Calculated properties

* AsPd2 [Cmc2_1, #36], (0 1 0) surface plane, As termination above Pd and Pd: DFT-r2SCAN surface energy 0.97 J/m²
* sodium perrhenate (NaReO4) [I4_1/a, #88], (1 0 1) surface plane, Na termination above O: DFT-r2SCAN surface energy 0.23 J/m²
* R-niobium pentoxide [C2/m, #12], (0 0 1) surface plane, O termination above Nb: DFT-r2SCAN surface energy 0.63 J/m²
* HfSi2Zr2 [P4/mbm, #127], (2 0 1) surface plane, Si termination above Zr: DFT-r2SCAN surface energy 2.03 J/m²